DFT results

Crystal, Case, Method, Remark, Transition level above valence band of amorphous ZrO2 (0/-1) [eV]
interstitial H atom in the vicinity of the a-ZrO2/a-Al2O3 interface, "on the a-Al2O3 side, 0.3 Å from interface 2, bonds: 1 O at charge +1, 2 Zr at charge -1", r2SCAN meta-GGA, "one site in one model; a metastable level in HSE06; the H stays a proton, with its electrons on the stack's own atoms; the same calculation in HSE06 missed its lab check", 1.14